{"compound": "Pt3Cu2", "space_group": "R-3m", "system": "pressurized to 5 GPa", "method": "r²SCAN", "change in volume [%]": -2.064}